DFT results

Crystal; Space group; Functional; Heat of formation [eV/atom]
ZrCr6Ge6; #38; r²SCAN; -0.1
Ti3Ni4Zn2; #164; r²SCAN; -0.4
Li4PmTm3Te8; #166; r2SCAN+rVV10; -1.5
EuAgScS3; C2/m; r²SCAN; -1.8